Computed values

an adlayer of SiCl on Mo(110), 1.12 nm² cell by r2SCAN+rVV10//rev-vdW-DF2 (remark: at best metastable in rev-vdW-DF2) → ΔEf per adsorbate at θ = 0.9 nm⁻² (ref. SiH4(g), HCl(g), H2(g)) -2.59 eV, ΔEf per adsorbate at θ = 12.5 nm⁻² (ref. SiH4(g), HCl(g), H2(g)) -1.61 eV
an adlayer of atomic F on Si-terminated C49-TiSi2(021) (axes a < c < b), 1.36 nm² cell by optB88-vdW//rev-vdW-DF2 (remark: not checked against measurements; the surface itself rearranges) → average formation energy per adsorbate with respect to F2 gas, 9.6 adsorbates/nm² -4.08 eV, average formation energy per adsorbate with respect to F2 gas, 11.1 adsorbates/nm² -4.09 eV
an adlayer of NH on Si-terminated hexagonal MoSi2(10-11), 1.07 nm² cell by rev-vdW-DF2 (remark: not checked against measurements; the surface itself rearranges; lies above a mixture of thinner and denser layers in rev-vdW-DF2) → adsorbate formation energy averaged over the layer, 14.1 nm⁻², with chemical potentials set by NH3(g) and H2(g) -0.39 eV
CHC adlayer on the Si-terminated CoSi2 (111) facet, A = 1.12 nm² by RPBE//rev-vdW-DF2 (remark: not checked against measurements; the surface itself rearranges; lies above a mixture of thinner and denser layers in rev-vdW-DF2) → adsorbate formation energy averaged over the layer, 10.8 nm⁻², with chemical potentials set by CH4(g) and H2(g) 4.48 eV
Ru(10-15) surface with a 2,4-pentanedionate adlayer, 1.69 nm² cell, acac: acetylacetonate by r2SCAN+rVV10//rev-vdW-DF2 (remark: not checked against measurements) → ΔEf per adsorbate at θ = 0.6 nm⁻² (ref. CH4(g), H2O(g), H2(g)) 3.22 eV, ΔEf per adsorbate at θ = 1.2 nm⁻² (ref. CH4(g), H2O(g), H2(g)) 3.55 eV, ΔEf per adsorbate at θ = 1.8 nm⁻² (ref. CH4(g), H2O(g), H2(g)) 3.61 eV, ΔEf per adsorbate at θ = 2.4 nm⁻² (ref. CH4(g), H2O(g), H2(g)) 3.66 eV, ΔEf per adsorbate at θ = 3.0 nm⁻² (ref. CH4(g), H2O(g), H2(g)) 4.09 eV, ΔEf per adsorbate at θ = 4.1 nm⁻² (ref. CH4(g), H2O(g), H2(g)) 4.57 eV
O(ads) layer on Ni/Si-terminated NiSi(010) (unit cell with b < a < c), A = 1.16 nm² by rev-vdW-DF2 (remark: not checked against measurements) → average formation energy per adsorbate with respect to O2 gas, 0.9 adsorbates/nm² -3.66 eV, average formation energy per adsorbate with respect to O2 gas, 3.5 adsorbates/nm² -3.65 eV
CHC adsorbed on Ir(111), A = 1.03 nm² by RPBE//rev-vdW-DF2 (remark: the surface itself rearranges) → adsorbate formation energy averaged over the layer, 4.8 nm⁻², with chemical potentials set by CH4(g) and H2(g) 3.45 eV, adsorbate formation energy averaged over the layer, 5.8 nm⁻², with chemical potentials set by CH4(g) and H2(g) 3.56 eV, adsorbate formation energy averaged over the layer, 6.8 nm⁻², with chemical potentials set by CH4(g) and H2(g) 3.74 eV, adsorbate formation energy averaged over the layer, 8.7 nm⁻², with chemical potentials set by CH4(g) and H2(g) 4.07 eV